According to r2SCAN+rVV10, a single Ta adatom on Cu(100) under 3% of biaxial compression (remark: functionals disagree on its spin) has a distance to the nearest Cu atom (at its lowest site) of 2.45 Å, a height above the clean surface's outermost atom (at its lowest site) of 1.72 Å, a Bader charge (at its lowest site) of 0.68 e and a magnitude of its Hirshfeld spin moment (at its lowest site) of 1.34 μB.